Simulation summary

Task: estimate the r²SCAN+U result for rhombohedral Mn3O6W(01-12) in R-3 (terminated by MnO2 over Mn).
Answer: local magnetic moment of the topmost Mn atoms 3.93 μ_B

Task: estimate the r²SCAN+rVV10 result for the (40-1) surface of Ge2Se3S in Cm (ending in Se over S, from the bulk band edges).
Answer: EA 4.82 eV